low-cristobalite SiO$_{2}$(101) (single-silanol coverage: 4.9 nm⁻²), band of the Mo-O stretch of O bonded to Mo (one mode per cell) at the reacting site before the step O-MoOCl3* + H2S → O-MoOCl2(SH)* + HCl (earlier: MoOCl4 binds at O-H and loses Cl as HCl), 1.6 nm² surface cell by r²SCAN+rVV10 (remark: such values missed their lab check in r2SCAN+rVV10) -> ν̃_harm 1057 1/cm, harmonic vibrational frequency upon H-to-D isotopic substitution 1057 1/cm
HfO2 in Pca21, C on O's site next to Sc on Hf's site, charge +3, at a 3-fold site of O, C1 symmetry, local vibrational mode: the 2nd highest of 3, an asymmetric O-C-O stretch by r2SCAN -> fraction of the mode's kinetic energy localized on the defect's C atom 0.65, fractional contribution to the kinetic energy of the mode from one oxygen atom located 1.33 Å from the defect carbon 0.24, fractional contribution to the kinetic energy of the mode from one oxygen atom located 1.31 Å from the defect carbon 0.09